First-principles data

Q: What does HSE give for rhombohedral CaMnN2 (space group R-3m)?
A: The net magnetic moment is 0.00 μB per atom.